Computed values

With MACE-MPA-0 (machine-learned potential), we obtain for MoNi₃ intermetallic in I4/mmm (with the lattice vectors of MoPt₃) a lowest q = 0 optical phonon frequency ν_opt (minus sign if imaginary) of -74.97 cm^-1.
Calculations on Sr₂CaO₃ (strontium calcium oxide) in P3̄m1 (under biaxial strain of -1% in the (0001) plane) with GGA-PBEsol yield a lowest q = 0 optical phonon frequency ν_opt (minus sign if imaginary) of 100.7 cm^-1, a directionally averaged lattice thermal conductivity κ_L at room temperature of 8.178 W/(m·K), an in-plane (⊥ c) lattice thermal conductivity at room temperature of 8.301 W/(m·K), a lattice contribution to the c-axis thermal conductivity at room temperature of 7.930 W/(m·K) and a κ_l,avg (300 K, no isotope scattering) of 8.209 W/(m·K).